Computed values

Formula, Case, Functional, Remark, Initial-state Zn 1s binding-energy shift (relative to its element's mean in the defect-free film) [eV], Initial-state Zn 1s binding-energy shift (relative to the same atom without the defect) [eV]
low-density a-InGaZnO4 (ρ = 4.75 g/cm³), "Zn atom (bonded to 4 O; 2.77 Å from the defect) at interstitial H (charge -1; as a hydroxyl; nearest metals In at 2.5 Å, Zn at 2.6 Å, In at 2.8 Å, Zn at 2.8 Å and Zn at 2.8 Å)", DFT (r2SCAN), "not checked against measurements; a learned potential made the glass; metals trap two of the electrons, and in HSE06 such forms are almost never as stable as charge +1; includes a lasting rearrangement of the glass; without the cell's charged background, about 0.2 eV higher per unit of positive charge; with the core hole its sign may differ", 0.33, 0.15